According to PBE+D3(BJ), As substituting for Se (next to 3 Ti) in ZrTiS2Se2 (space group P3m1) (25% As) has a calculated highest occupied to lowest unoccupied eigenvalue gap of 0.000 eV.
At the DFT-PBE level, a Sb_Ge center (site 2 of 7) in trigonal Ge7Si (space group P3m1, #156) (1 of 28 replaced) shows a calculated highest occupied to lowest unoccupied eigenvalue gap of 0.000 eV.
According to DFT (LDA), an As_S center (site 3 of 3) in trigonal W4S3Se5 (space group P3m1, #156) (x_As = 11.1%) has a calculated highest occupied to lowest unoccupied eigenvalue gap of 0.000 eV.
At the DFT-PBEsol level, As substituting for Sb (site 1 of 3) in SbTe (space group P-3m1) (16.7% As) shows a calculated highest occupied to lowest unoccupied eigenvalue gap of 0.000 eV.
At the GFN1-xTB (tight binding) level, trigonal Ge3Si (space group P3m1, #156) shows a calculated highest occupied to lowest unoccupied eigenvalue gap of 0.165 eV.
At the B3LYP level, a Ga_Si center in rhombohedral Mg2GeSiO6 (space group R3, #146) (1 of 4 replaced) shows a calculated highest occupied to lowest unoccupied eigenvalue gap of 0.000 eV, a total spin magnetic moment of the cell of 1 μB and a maximum atom-resolved spin moment of 0.098 μB.
According to DFT-PBEsol, monoclinic B2AlSb3 (space group Cm, #8) has a calculated highest occupied to lowest unoccupied eigenvalue gap of 0.176 eV and a calculated largest eigenvalue gap in the neighborhood of the Fermi level of 0.202 eV.
At the PBE+D3(BJ) level, a Cl_Se center (site 2 of 4) in trigonal WMoSe4 (space group P-3m1, #164) (1 of 24 replaced) shows a calculated highest occupied to lowest unoccupied eigenvalue gap of 0.000 eV.
According to DFT-HSE06, trigonal GaAlNP (space group P3m1, #156) has a calculated highest occupied to lowest unoccupied eigenvalue gap of 0.102 eV.
At the DFT-HSE06 level, In substituting for Pb in tetragonal PbTiO3 (space group P4mm) (25% In) shows a calculated highest occupied to lowest unoccupied eigenvalue gap of 1.136 eV, a total spin magnetic moment of the cell of 0.999 μB and a maximum atom-resolved spin moment of 0.460 μB.
At the DFT-PBE level, a neutral Sb_P center (site 2 of 3) in trigonal In6P3AsSb2 (space group P3m1, #156) (simulation box of 36 atoms) shows a calculated highest occupied to lowest unoccupied eigenvalue gap of 0.000 eV.
At the DFT (LDA) level, a Fe_Mo center in trigonal WMoS4 (space group P-3m1, #164) (1 of 8 replaced) shows a calculated highest occupied to lowest unoccupied eigenvalue gap of 0.029 eV.
At the RPBE level, a neutral V_Zr center in orthorhombic ZrPtSi (space group Pnma, #62) (simulation box of 24 atoms) shows a calculated highest occupied to lowest unoccupied eigenvalue gap of 0.000 eV.
According to DFT-PBEsol, orthorhombic InGaPAs (space group C222, #21) (-2.4% biaxial strain in the (110) plane, indexed on the ordered cell) has a calculated highest occupied to lowest unoccupied eigenvalue gap of 0.185 eV.
According to B3LYP, a Mo_Sb center in tetragonal BSbO4 (space group I4_1/amd, #141) (x_Mo = 25%) has a calculated highest occupied to lowest unoccupied eigenvalue gap of 1.935 eV, a total spin magnetic moment of the cell of 0.987 μB and a maximum atom-resolved spin moment of 0.833 μB.
At the DFT-PBE level, a neutral Hf_Pt center in trigonal HfSnPtSe6 (space group P3m1, #156) (simulation box of 36 atoms) shows a calculated highest occupied to lowest unoccupied eigenvalue gap of 0.000 eV.